With PBEsol on HSE06 geometries, we obtain for Mg on C's site next to O on C's site in C (space group Fd-3m) (charge -1, spin 1/2, about Cs symmetry, nucleus: C with 3 C at 1.48 to 1.50 Å and 1 Mg at 2.55 Å, with the most spin) an isotropic ¹³C hyperfine coupling a of 102 MHz, an axial ¹³C hyperfine coupling b (A∥ = a + 2b) of 67.9 MHz and a net spin on the atom (in its Voronoi cell) of 0.572 electrons.
With PBEsol on HSE06 geometries, we obtain for the Al_{Si}–Mg_{Si} complex in 4H-SiC (space group P6_3mc) (4H polytype, charge -1, spin 1, on the hexagonal site of Si and the quasi-cubic site of Si, about Cs symmetry, nucleus: C with 2 Si at 1.82 to 1.83 Å, 1 Al at 1.96 Å and 1 Mg at 2.13 Å, with the most spin) an isotropic ¹³C hyperfine coupling a of 14.2 MHz, an axial ¹³C hyperfine coupling b (A∥ = a + 2b) of 19.3 MHz and a net spin on the atom (in its Voronoi cell) of 0.456 electrons.